{"formula": "CaO4", "sg": "P2/m", "xc": "rVV10", "θ_D from the mean sound velocity [K]": 408.6}
{"formula": "Ru2Ni2GeSi", "sg": "P4mm, No. 99", "xc": "PET-OMat-S (machine-learned potential)", "minimum optical phonon frequency ω_min at the Γ point (imaginary modes negative) [cm-1]": 114.1}
{"formula": "Zn4SSeTe2", "sg": "Cm, No. 8", "xc": "HSE", "theoretical direct band gap [eV]": 1.349}
{"formula": "AlB2N3", "sg": "Imm2, No. 44", "case": "-1% uniaxial strain along [010]", "xc": "HSE", "theoretical direct band gap [eV]": 4.870}
{"formula": "Ca2CdBi2", "sg": "Cmc21, No. 36", "xc": "PET-OMat-S (machine-learned potential)", "average volume per atom [Å^3/atom]": 32.0}
{"formula": "NaLiSrBr4", "sg": "Cm, No. 8", "case": "at 2 GPa", "xc": "r²SCAN", "theoretical direct band gap [eV]": 5.150}
{"formula": "TaMoCuPt", "sg": "Pmmm, No. 47", "case": "on the lattice of TaMoIrPt", "xc": "GGA-PBEsol", "intrinsic resistivity at 300 K [μΩ·cm]": 21.4}
{"formula": "SrPdAu4", "sg": "P-6m2, No. 187", "xc": "optB86b-vdW", "near-Fermi-level density of states (DOS, window half-width ≈ 0.2 eV) [states/eV per atom]": 0.271}